Computed values

Formula	Symmetry	System	Theory	Remark	Surface energy [J/m2]
Cs$_4$O(321) slab	I4$_1$/amd	-	r2SCAN+rVV10	perhaps lowered by a distortion	0.06
Bi$_6$ZrO$_{12}$(21-31) slab	R-3	-	r2SCAN+rVV10	-	0.47
Os	Fm-3m	(331) surface	r²SCAN	-	3.41
chalcopyrite ZnGeSb$_2$(112) slab	-	-	r2SCAN+rVV10	may be polar	0.72
Ba$_5$Bi$_3$O(011) slab	Fmmm	-	r²SCAN	-	0.44
Hg$_3$BeTe$_4$(310) slab	P-43m	-	r²SCAN	perhaps lowered by a distortion	0.21
Bi$_3$OTe$_3$(0001) slab	P6$_3$/m	-	r2SCAN+rVV10	-	0.32
CuCd$_2$BS$_4$(100) slab	I-4	-	r²SCAN	-	0.76
Au$_2$TeS$_2$(001) slab	C2/m	-	r2SCAN+rVV10	perhaps lowered by a distortion	0.35
Ca$_5$CuSi$_3$(20-21) slab	P6$_3$/mcm	-	r²SCAN	perhaps lowered by a distortion	0.45
Mg$_6$ZnMnO$_8$(001) slab	P4/mmm	-	r2SCAN+U	-	0.93
Ru$_5$Rh$_3$(010) slab	Pmm2	-	r2SCAN+rVV10	-	3.03